DFT results

Q: What does HSE06 give for C-site Fe (Fe_C) in 3C-SiC [F-43m, cubic] (remark: this method missed its lab check on levels)?
A: The free-to-bound emission linewidth at 300 K (hole capture in charge state +1) is 0.46 eV.